{"compound": "hexagonal gallium(III) nitride", "system": "vacancy-cadmium pair (V_Ga–Cd_Ga), total magnetic moment 0 μB for q = 0 and 1 μB for q = -1, metastable configuration at q = -1", "method": "r2SCAN + one-dimensional multiphonon theory with HSE06 coupling", "remark": "the same atoms are lower as another defect; a lower electronic state was found; depends on where the coupling is taken; such values missed their lab check badly, and real capture can be far faster", "direct multiphonon electron capture cross-section at 300 K, charge state 0 [cm²]": 5e-16}
{"compound": "amorphous In-Ga-Zn-O (In:Ga:Zn = 2:3:1)", "system": "O atom (bonded to 3 Ga; 2.81 Å from the defect) at an O vacancy holding one H (charge +1; as H on metal; the missing O was bonded to 2 In and 2 Ga; nearest metals Ga at 1.9 Å, Ga at 2.2 Å, In at 2.4 Å, In at 2.4 Å and Zn at 3.5 Å)", "method": "HSE06 on r2SCAN geometries", "remark": "such values missed their lab check; a learned potential made the glass; the sign means little, as η is near 1", "C_Q(¹⁷O) [MHz]": 4.65}
{"compound": "hydroxylated monoclinic ZrO2 (001) with a bridging OH density of 7.5 nm⁻²", "system": "reaction O-AlMe(OiPr)* + H2O → O-Al(OH)(OiPr)* + CH4 (co-reactant's ligand exchange; following O-H* + AlMe2(OiPr) → O-AlMe(OiPr)* + CH4; the grafted Al is bonded to two O and one OH of the surface), 1.07 nm² surface cell", "method": "transition-state theory on HSE06-D3(BJ)//r2SCAN+rVV10", "remark": "r2SCAN+rVV10 missed its lab check on barriers", "log10(k_f/s⁻¹) at 400 °C starting from the adsorbed pre-reaction complex": 6.0}
{"compound": "trigonal intermetallic Pd2Al3", "space_group": "No. 164", "system": "unsupported 1.48-nm-thick nanosheet with (11-20) faces, made, 7-layer slab", "method": "r2SCAN", "remark": "this method missed its lab check on elements' work functions", "work function Φ [eV]": 4.77}
{"compound": "hydroxylated α-cristobalite SiO2(101) with 4.9 single silanols per nm²", "system": "reaction O-SiHCl2* + NH3 → O-SiHCl(NH2)* + HCl (co-reactant's ligand exchange; following O-H* + SiHCl3 → O-SiHCl2* + HCl; the grafted Si is bonded to one O of the surface), surface cell area 1.63 nm²", "method": "ωB97M-V//r2SCAN+rVV10", "remark": "r2SCAN+rVV10 missed its lab check on barriers", "ΔE‡ (largest minimum-to-saddle-point energy rise) [eV]": 0.67, "relative energy of the transition state (zero = separated reactants) [eV]": 0.00}
{"compound": "(110) surface of silicon with every outermost atom terminated by a single hydrogen atom", "system": "etch step I2(g) → I (on the site's neighbour I) + I (on the site's neighbour Si), with the surface's Si-Si (the named bond) parted (the first reaction of I2 near the Si-Si chain bond of (*Si)(*SiH)SiI2; once the site has reacted with 1 HI), 1.25 nm² supercell", "method": "r2SCAN+rVV10", "out-of-plane dipole change per cell at the transition state (relative to the surface before reaction, positive outwards) [e Å]": -0.56, "q_Hirshfeld(reacting Si, TS) [e]": 0.07, "change in surface-normal dipole per cell with products adsorbed vs. the pre-reaction surface (outward positive) [e Å]": -0.58}
{"compound": "4H-silicon carbide", "system": "gallium-boron pair (Ga_Si–B_C), 4H polytype, charge -1, spin 1/2, on the hexagonal site of Si and the quasi-cubic site of C, about Cs symmetry, nucleus: Si with 3 C at 1.89 to 1.90 Å and 1 B at 1.91 Å, 1.91 Å from the atom with the most spin", "method": "HSE06", "remark": "the isotropic part lacks core polarization", "eigenvalue of A(²⁹Si) closest to zero [MHz]": 19.2, "median-magnitude eigenvalue of A(²⁹Si) [MHz]": 20.8, "largest-magnitude principal value of the ²⁹Si hyperfine tensor [MHz]": 22.8}
{"compound": "SiO2 on Si(110)", "system": "interstitial H (charge +1; 7.8 Å into the Si from the interface; nearest its centre are H at 0.0 Å, Si at 1.6 Å and Si at 1.6 Å) in a stack", "method": "PBEsol on HSE06 geometries", "remark": "atoms' shifts narrowly missed their lab check; one small model of the interface", "defect-induced initial-state Si 2p core-level shift for one atom 4.1 Å from the defect center [eV]": 0.29}
{"compound": "bare buckled-dimer Ge(100)-p(2×2) + O (0.8 nm⁻²)", "system": "recoil ejection of Ge from the surface, kick along the outward normal to the Ge atom, which has 2 Ge-Ge and 1 Ge-O bonds to the surface and lies 0.07 Å below the highest atom, 1.28 nm² cell at 0 K, one trajectory after a recoil of 6.258 eV, the departing fragment being the kicked atoms with any ligands that hung on them, less any that have broken away", "method": "r2SCAN molecular dynamics", "magnetic moment within the departing fragment's atomic spheres at 163.88 fs [μB]": 0.00, "magnetic moment within the departing fragment's atomic spheres at 208.88 fs [μB]": 0.00}
{"compound": "hexagonal niobium diboride", "space_group": "No. 191", "system": "hydrogen trapped by the niobium vacancy", "method": "r2SCAN", "remark": "not checked against measurements; the real crystal is probably full of vacancies, unlike this ideal one", "log10 of the vacancy concentration per host atom required to trap 50% of the H at 100 °C": -16.0, "log10 of the vacancy concentration per host atom required to trap 50% of the H at 400 °C": -9.4, "log10 of the vacancy concentration per host atom required to trap 50% of the H at 800 °C": -6.3}
{"compound": "c-boron nitride", "system": "vacancy-beryllium pair (V_N–Be_B), charge +1, spin 1/2, about C3v symmetry, nucleus: Be with 3 N at 1.60 Å, part of the defect, 2.85 Å from the atom with the most spin", "method": "HSE06", "principal hyperfine value of Be-9, smallest in magnitude [MHz]": -0.48, "⁹Be hyperfine tensor principal value intermediate in absolute size [MHz]": -0.48, "largest-magnitude principal ⁹Be hyperfine value [MHz]": -5.32}
{"compound": "amorphous oxide of In and Ga in the atomic ratio 3:1", "system": "O atom (bonded to 4 In; 2.95 Å from the defect) at an O vacancy (charge +2; the missing O was bonded to 2 In and 1 Ga; nearest metals Ga at 2.1 Å, In at 2.5 Å, In at 2.7 Å, In at 3.1 Å and In at 3.2 Å)", "method": "LAK on r2SCAN geometries", "remark": "such values missed their lab check; a learned potential made the glass; the sign means little, as η is near 1", "C_Q(¹⁷O) [MHz]": 4.77}